Calculated properties

With r²SCAN+rVV10, we obtain for Pa2AgRbSe6 [P-31m] a heat of formation of -1.3 eV/atom. With r²SCAN+rVV10, we obtain for PdRb2Sb2 [Cmcm] (spin-unpolarized) a heat of formation of -0.4 eV/atom. With r²SCAN, we obtain for CuBr2 [C2/m] a heat of formation of -0.4 eV/atom. In experiments on it, the formation enthalpy is -33.8 kcal/mol (298 K). Calculations on Ta2CaO6 [R32] with r²SCAN yield a heat of formation of -3.2 eV/atom. With PBEsol, we obtain for ZnTlF3 [Pm-3m] a heat of formation of -2.1 eV/atom. Calculations on Al3O7P [R3m] with PBE yield a heat of formation of -2.8 eV/atom. Calculations on Ba2SnSb2S6 [P-3] with r²SCAN yield a heat of formation of -1.1 eV/atom. With r²SCAN, we obtain for Ti5Ge3C [P6_3/mcm] a heat of formation of -0.8 eV/atom.